Computed values

| compound | space group | system | functional | remark | result |
|---|---|---|---|---|---|
| ordered Sn0.25Si0.75 | P3m1, No. 156 | - | r²SCANh | - | calculated smallest direct gap 0.814 eV |
| InAl3N4 | P3m1 | at 8 GPa | HSE03 | - | calculated smallest direct gap 2.447 eV |
| LuSb2O4Cl | P4/mmm | - | hybrid DFT (HSE06) | - | calculated smallest direct gap 2.459 eV |
| InAl3P3As | Amm2, No. 38 | under 1 GPa pressure | hybrid DFT (HSE06) | - | calculated smallest direct gap 1.780 eV |
| Zr2SiGeO8 | I-4m2 | +1% biaxial strain in the (110) plane | GW (G0W0@HSE06) | - | calculated smallest direct gap 7.564 eV |
| KIrO2 | P6_3/mmc, No. 194 | - | DFT-PBEsol | - | calculated smallest direct gap 1.971 eV |
| chalcopyrite ZnSiN2 | - | - | hybrid DFT (HSE06) | - | calculated smallest direct gap 4.768 eV; hole mass (harmonic mean over directions) 1.106 m_e; shear modulus (Hill average) 128.5 GPa; Young's modulus (Hill average) 321.9 GPa; elastic constant C11 330.8 GPa; elastic constant C12 144.8 GPa |
| AgTlSe2 | R-3m | +2.4% biaxial strain in the (11-20) plane | HISS | doubtful: the cells may differ in a second way, such as a distortion that only some of them made, so their differences needn't come from the stated change | calculated smallest direct gap 0.694 eV; energy relative to the unstrained cell -21.49 meV/atom; mean in-plane stress, positive in tension 1.355 GPa |